PET-OMat-S (machine-learned potential) run on TaNbCN (P3m1), +1% (0001) biaxial strain finished: energy difference ΔE with respect to the unstrained lattice = 4.034 meV/atom, mean in-plane stress σ∥ (positive = tensile) = 5.726 GPa
PET-OMat-S (machine-learned potential) run on FeNiSn2 (P6/mmm) finished: lowest zone-center optical phonon frequency (negative if imaginary) = 60.45 1/cm
PBE0@PBE run on AlGaPAs (I212121) finished: theoretical energy gap = 2.5 eV
rSCAN run on dimercury diiodide (Fm-3m) (remark: doubtful: it includes the strain energy of another functional's geometry) finished: heat of formation = -0.2 eV/atom; vs experiment: Hg2I2 (I4/mmm): formation enthalpy = -119 kJ/mol (calorimetry)